Q: What does r2SCAN give for substitutional S on Mo sites at the (114)[1-10] symmetric tilt grain boundary of C11b-MoSi2 (most open Mo substitutional site, solute coverage 1/0.81 nm⁻²) (remark: not checked against measurements; the solute relaxes over 1 Å off that site)?
A: The solute binding energy relative to a substitutional site in bulk MoSi2, negative if bound is -2.36 eV.